Simulation summary

Cu2SSe2Zr in C2/m / r²SCAN / mean atoms-in-molecules (AIM) basin volume for Cu: 13.8 Å3 / mean atoms-in-molecules (AIM) basin volume for Zr: 13.2 Å3 / mean atoms-in-molecules (AIM) basin volume for Se: 28.1 Å3 / mean atoms-in-molecules (AIM) basin volume for S: 23.4 Å3
BiCa2 in P4/nmm / r2SCAN+rVV10 / mean atoms-in-molecules (AIM) basin volume for Ca: 17.3 Å3 / mean atoms-in-molecules (AIM) basin volume for Bi: 58.4 Å3